| Crystal | Symmetry | System | Method | Result |
|---|---|---|---|---|
| MgCu7S5Se3 | P3m1 | +0.5% biaxial strain parallel to (0001) | PET-MAD-S 1.6 (machine-learned potential) | energy relative to the unstrained structure 0.336 meV/atom; mean in-plane normal stress in the tension-positive convention 0.564 GPa |
| DyPo | R-3m | - | GGA-PBEsol | lattice parameter along the a axis 4.460 angstrom; c 11.14 angstrom; calculated density 9.640 g/cm³; average nearest-neighbour interatomic distance 3.175 angstrom; minimum first-shell distance around Dy 3.175 angstrom; longest Dy bond length in the first coordination shell 3.175 angstrom |